Formula & System & Theory & Remark & ¹¹⁵In C_Q [MHz] & η (EFG) \\
\hline
low-density amorphous InGaZnO$_{4}$ (5.24 g/cm³) & In atom (with a share of the trapped electrons; neighbours O at 2.29, 2.41 and 2.50 Å; nearest metal Zn at 3.04 Å; 2.51 Å from the defect) at interstitial H (charge -1; as a hydroxyl; nearest metals In at 2.5 Å, In at 2.7 Å, Zn at 2.8 Å, In at 2.8 Å and In at 3.1 Å) & LAK on r2SCAN geometries & such values missed their lab check, which had only other elements; a learned potential made the glass; metals trap two of the electrons, and in HSE06 such forms are almost never as stable as charge +1; includes a lasting rearrangement of the glass & -184 & 0.52 \\